DFT results

formula & space group & case & theory & result \\
\hline
IrTa & P2₁/m, no. 11 & - & r²SCAN & ΔH_f -0.65 eV/atom \\
SnCaSeS & Pmm2, no. 25 & 119Sn Mössbauer spectrum & r2SCAN+rVV10 & δ_IS (Sn, rel. to CaSnO₃ or SnO₂) 3.69 mm/s; quadrupolar splitting for Sn -0.13 mm/s; tin electric field gradient (V_zz) 1.48 ×10²¹ V/m²; EFG asymmetry parameter η at the Sn site 0.40 \\